crystal & symmetry & method & m_orb(La) for M ∥ c [μ_B] & m_orb(Y) for M ∥ c [μ_B] & La orbital moment for magnetization along the a axis [μ_B] & Y orbital moment for magnetization along the a axis [μ_B] \\
\hline
intermetallic LaY₂Ni₉ & R3̄m & r²SCAN + spin-orbit coupling & -0.006 & -0.003 & -0.005 & -0.003 \\